DFT results

HSE06 ΔSCF on r2SCAN geometries gives Zr_Ga in zinc-blende GaP (charge +1, atom: P with 3 Ga at 2.38 Å and 1 Zr at 2.51 Å, 2.5 Å from the defect) (remark: such values missed their lab check, which had only other elements; one k-point can split like atoms by about 0.3 eV) a P 2p XPS chemical shift relative to the defect-free host of 0.14 eV.